Calculated properties

Pb-site Re in tetragonal PbTiO3 (space group #99) was studied in r2SCAN (remark: this charge state isn't settled), where its nearest-neighbour distance d_NN of Re (neighbour: O), charge -1 equals 2.03 angstrom, its off-centre displacement of the Re atom at charge -1 equals 1.43 angstrom, its nearest-neighbour distance d_NN of Re (neighbour: O), charge -3 equals 2.06 angstrom and its off-centre displacement of the Re atom at charge -3 equals 1.51 angstrom.